With r²SCAN on r²SCAN+rVV10 geometries, we obtain for a surface Ru atom (bonded to 9 Ru, and to N of the adsorbate; 1.2 Å below the adsorbate-free surface's top heavy atom) beside intact adsorbed NH3 on O(2×2)/Ru(0001) surface with hcp-site O at 1/4 ML coverage (surface concentration Γ = 0.99 nm⁻²) a Ru Bader charge (ground state) of 0.14 e and a net Bader charge of the core-ionized ruthenium atom, core-hole charge included of -0.17 e. Calculations on a surface Ru atom (bonded to 6 Al and 4 Ru, and to Si of the adsorbate; level with the adsorbate-free surface's top heavy atom) beside intact adsorbed Si(OEt)4 on bare RuAl(110) (coverage 1.00 per nm²) with r²SCAN on r²SCAN+rVV10 geometries (remark: at best metastable, as a reacted form is lower) yield a Ru Bader charge (ground state) of -1.72 e and a net Bader charge of the core-ionized ruthenium atom, core-hole charge included of -1.66 e.